DFT results

Compound, Space group, System, Functional, Remark, Result
germanium-I, -, "Mg in an interstitial position, q = +2, no scattering by free electrons or holes", PBEsol (partly with r²SCAN force constants) + T-matrix and Boltzmann transport, the same calculation in r2SCAN missed its lab check on dopants that give free carriers; the host's gap nearly or wholly closes in this functional, lattice thermal conductivity at 300 K (1e17 defects/cm³) 49.9 W/(m K); lattice thermal conductivity at 300 K (1e18 defects/cm³) 49.8 W/(m K); lattice thermal conductivity at 300 K (1e19 defects/cm³) 48.5 W/(m K); lattice thermal conductivity at 300 K (1e20 defects/cm³) 41.1 W/(m K); lattice thermal conductivity at 300 K (1e21 defects/cm³) 26.3 W/(m K)
zinc blende boron monophosphide, F-43m, "Sn on the P site, charge -1, defect conc. 1E20 cm-3, w/o free-carrier scattering", r²SCAN + T-matrix and Boltzmann transport, this method missed its lab check on dopants that give free carriers, lattice thermal conductivity at 300 K (free paths limited by boundaries to 20 nm) 27.1 W/(m K); lattice thermal conductivity at 300 K (free paths limited by boundaries to 100 nm) 58.6 W/(m K); lattice thermal conductivity at 300 K (free paths limited by boundaries to 1000 nm) 91.5 W/(m K)
cubic gallium(III) antimonide, -, "P on the Ga site, neutral defects at 1e20 cm⁻³", PBEsol (partly with r²SCAN force constants) + T-matrix and Boltzmann transport, "the same calculation in r2SCAN missed its lab check; rough, as its electronic state depends on the k-points; the host's gap nearly or wholly closes in this functional; the force constants are rough", lattice thermal conductivity at 300 K (with only the defect's mass change) 27.7 W/(m K); lattice thermal conductivity at 300 K (with only the defect's force-constant change) 11.2 W/(m K)
4H-carborundum, P6₃mc, "I on the C site, 4H phase, defect on the C h site, charge state +3, without free-carrier scattering, orientationally averaged", PBEsol (partly with r²SCAN force constants) + T-matrix and Boltzmann transport, "the same calculation in r2SCAN missed its lab check on dopants that give free carriers; the defect's scattering is probably a little low; rough, as it's largely extrapolated to long waves; from a small supercell, whose images affect the defect strongly", lattice thermal conductivity at 300 K (1e21 defects/cm³) 40.9 W/(m K)
zinc-blende GaP, F-43m, "Mg on Ga's site, charge -1, no free-carrier scattering, 1e20 defects/cm³", r²SCAN + T-matrix and Boltzmann transport, this method missed its lab check on dopants that give free carriers; the defect's scattering is probably a little low, lattice thermal conductivity at 300 K (with only the defect's force-constant change) 59.3 W/(m K)
elemental silicon-I, -, "O substitutional, neutral, O relaxed off-center, resembling a vacancy-interstitial pair", HSE06 (partly with r²SCAN force constants) + T-matrix and Boltzmann transport, "the same calculation in r2SCAN missed its lab check; rough, as it's largely extrapolated to long waves; from a small supercell, whose images affect the defect strongly", lattice thermal conductivity at 300 K (1e21 defects/cm³) 16.3 W/(m K)
wurtzite aluminium nitride, P6₃mc, "Pd on the Al site, charge state 0, 3 unpaired spins, defect concentration 1e20 cm⁻³, isotropic average", PBEsol (partly with r²SCAN force constants) + T-matrix and Boltzmann transport, the same calculation in r2SCAN missed its lab check; leaves out scattering by the defect's spin or reorientation, lattice thermal conductivity at 300 K (with only the defect's mass change) 136 W/(m K); lattice thermal conductivity at 300 K (with only the defect's force-constant change) 174 W/(m K)
zinc-blende InP, F-43m, "W on In's site, charge +1, 2 unpaired electrons, no free-carrier scattering, 1e20 defects/cm³", HSE06 (partly with r²SCAN force constants) + T-matrix and Boltzmann transport, the same calculation in r2SCAN missed its lab check on dopants that give free carriers; the defect's scattering is probably a little low; leaves out scattering by the defect's spin or reorientation, lattice thermal conductivity at 300 K (with only the defect's force-constant change) 41.2 W/(m K)
β-Ga2O3, C2/m, "C on O's site, threefold (two tetrahedral Ga neighbors) O site, neutral, C relaxed off the site, 1e20 defects/cm³, axes b < c < a", HSE06 (partly with r²SCAN force constants) + T-matrix and Boltzmann transport, the same calculation in r2SCAN missed its lab check, lattice thermal conductivity at 300 K (along a) 11.3 W/(m K); lattice thermal conductivity at 300 K (along b) 17.5 W/(m K); lattice thermal conductivity at 300 K (perpendicular to a and b) 15.1 W/(m K)
α-aluminium oxide, R-3c, "As on the Al site, 1E20 defects/cm3 of charge -2, As relaxes away from the ideal site, phonon scattering by carriers not included", HSE06 (partly with r²SCAN force constants) + T-matrix and Boltzmann transport, the same calculation in r2SCAN missed its lab check on dopants that give free carriers; the defect's scattering is probably a little low, lattice thermal conductivity at 300 K (perpendicular to c) 24.0 W/(m K); lattice thermal conductivity at 300 K (along c) 24.4 W/(m K)
wurtzite BeO, P63mc, "P on Be's site, charge +3, no free-carrier scattering, 1e20 defects/cm³, averaged over directions", PBEsol (partly with r²SCAN force constants) + T-matrix and Boltzmann transport, "the same calculation in r2SCAN missed its lab check on dopants that give free carriers; the defect's scattering is probably a little low; from a small supercell, whose images affect the defect strongly; the force constants are rough", lattice thermal conductivity at 300 K (with only the defect's force-constant change) 172 W/(m K)
cubic boron monoarsenide, -, "Mg on the B site, charge -1, defect conc. 1E20 cm-3, w/o free-carrier scattering", r²SCAN + T-matrix and Boltzmann transport, this method missed its lab check on dopants that give free carriers, lattice thermal conductivity at 300 K (with only the defect's mass change) 1010 W/(m K); lattice thermal conductivity at 300 K (with only the defect's force-constant change) 133 W/(m K)
zinc blende aluminium antimonide, -, "Si on the Al site, charge +1, defect conc. 1E20 cm-3, w/o free-carrier scattering", r²SCAN + T-matrix and Boltzmann transport, this method missed its lab check on dopants that give free carriers, lattice thermal conductivity at 300 K (with only the defect's mass change) 62.7 W/(m K)
cubic gallium(III) arsenide, -, "P on the Ga site, charge +2, defect conc. 1E20 cm-3, w/o free-carrier scattering", r²SCAN + T-matrix and Boltzmann transport, this method missed its lab check on dopants that give free carriers; the defect's scattering is probably a little low, lattice thermal conductivity at 300 K (with only the defect's force-constant change) 34.1 W/(m K)
wurtzite GaN, P63mc, "Er on Ga's site, neutral, 1e20 defects/cm³", r²SCAN + T-matrix and Boltzmann transport, this method missed its lab check, lattice thermal conductivity at 300 K (perpendicular to c) 99.7 W/(m K); lattice thermal conductivity at 300 K (along c) 97.1 W/(m K)
wurtzite ZnO, P63mc, "P on O's site, neutral, 1 unpaired electron, 1e20 defects/cm³, averaged over directions", PBEsol (partly with r²SCAN force constants) + T-matrix and Boltzmann transport, the same calculation in r2SCAN missed its lab check; leaves out scattering by the defect's spin or reorientation; the change in the bonds probably reaches beyond the atoms calculated; sensitive to a small gap between the defect's levels, lattice thermal conductivity at 300 K (free paths limited by boundaries to 20 nm) 8.36 W/(m K); lattice thermal conductivity at 300 K (free paths limited by boundaries to 100 nm) 14.2 W/(m K); lattice thermal conductivity at 300 K (free paths limited by boundaries to 1000 nm) 20.8 W/(m K)
boron nitride, F-43m, "Si on the N site, q = +2, S = 3/2, without phonon–carrier scattering, n_def = 1×10²⁰ cm⁻³", PBEsol (partly with r²SCAN force constants) + T-matrix and Boltzmann transport, "the same calculation in r2SCAN missed its lab check on dopants that give free carriers; the defect's scattering is probably a little low; leaves out scattering by the defect's spin or reorientation; from a small supercell, whose images affect the defect strongly", lattice thermal conductivity at 300 K (with only the defect's force-constant change) 486 W/(m K)
β-Si3N4, P63/m, "As on N's site, 6h N site, charge +2, As relaxed off the site, like an interstitial beside a vacancy, no free-carrier scattering, 1e20 defects/cm³", HSE06 (partly with r²SCAN force constants) + T-matrix and Boltzmann transport, the same calculation in r2SCAN missed its lab check on dopants that give free carriers; the defect's scattering is probably a little low; this method makes the pure crystal's conductivity far too high, lattice thermal conductivity at 300 K (perpendicular to c) 50.0 W/(m K); lattice thermal conductivity at 300 K (along c) 80.3 W/(m K)
monoclinic HfO2, P21/c, "Na on Hf's site, charge -3, no free-carrier scattering, 1e20 defects/cm³, averaged over directions", r²SCAN + T-matrix and Boltzmann transport, this method missed its lab check on dopants that give free carriers; the defect's scattering is probably a little low; the host's anharmonic force constants fit less well than usual, lattice thermal conductivity at 300 K (with only the defect's force-constant change) 9.64 W/(m K)
cubic aluminium arsenide, -, "Mg on the Al site, charge -1, defect conc. 1E20 cm-3, w/o free-carrier scattering", r²SCAN + T-matrix and Boltzmann transport, this method missed its lab check on dopants that give free carriers; the defect's scattering is probably a little low, lattice thermal conductivity at 300 K (free paths limited by boundaries to 20 nm) 7.72 W/(m K); lattice thermal conductivity at 300 K (free paths limited by boundaries to 100 nm) 18.0 W/(m K); lattice thermal conductivity at 300 K (free paths limited by boundaries to 1000 nm) 36.8 W/(m K)
periclase (magnesia), -, "H in an interstitial position, q = -1, no scattering by free electrons or holes", r²SCAN + T-matrix and Boltzmann transport, this method missed its lab check on dopants that give free carriers; the defect's scattering is probably a little low, lattice thermal conductivity at 300 K (1e17 defects/cm³) 53.8 W/(m K); lattice thermal conductivity at 300 K (1e18 defects/cm³) 53.6 W/(m K); lattice thermal conductivity at 300 K (1e19 defects/cm³) 51.7 W/(m K); lattice thermal conductivity at 300 K (1e20 defects/cm³) 40.5 W/(m K); lattice thermal conductivity at 300 K (1e21 defects/cm³) 19.5 W/(m K)
wurtzite InN, P63mc, "interstitial H, charge +1, no free-carrier scattering, 1e20 defects/cm³, averaged over directions", PBEsol (partly with r²SCAN force constants) + T-matrix and Boltzmann transport, "the same calculation in r2SCAN missed its lab check on dopants that give free carriers; the defect's scattering is probably a little low; from a small supercell, whose images affect the defect strongly; the host's gap nearly or wholly closes in this functional; rough, as an atom is too loosely held to be harmonic", "lattice thermal conductivity at 300 K (with only the defect's force-constant change, as if it had no mass) 60.2 W/(m K)"
IGZO, R3m, "As on the In site, ordered structure, charge state +2, phonon-carrier scattering neglected, directionally averaged", HSE06 (partly with r²SCAN force constants) + T-matrix and Boltzmann transport, "the same calculation in r2SCAN missed its lab check on dopants that give free carriers; the defect's scattering is probably a little low; the real, disordered material conducts heat much less well", lattice thermal conductivity at 300 K (1e17 defects/cm³) 25.4 W/(m K); lattice thermal conductivity at 300 K (1e18 defects/cm³) 25.3 W/(m K); lattice thermal conductivity at 300 K (1e19 defects/cm³) 24.9 W/(m K); lattice thermal conductivity at 300 K (1e20 defects/cm³) 21.7 W/(m K); lattice thermal conductivity at 300 K (1e21 defects/cm³) 13.4 W/(m K)
zinc-blende AlP, F-43m, "Zn on Al's site, charge -1, no free-carrier scattering", r²SCAN + T-matrix and Boltzmann transport, this method missed its lab check on dopants that give free carriers; the defect's scattering is probably a little low, lattice thermal conductivity at 300 K (1e17 defects/cm³) 106 W/(m K); lattice thermal conductivity at 300 K (1e18 defects/cm³) 104 W/(m K); lattice thermal conductivity at 300 K (1e19 defects/cm³) 92.7 W/(m K); lattice thermal conductivity at 300 K (1e20 defects/cm³) 56.1 W/(m K); lattice thermal conductivity at 300 K (1e21 defects/cm³) 22.5 W/(m K)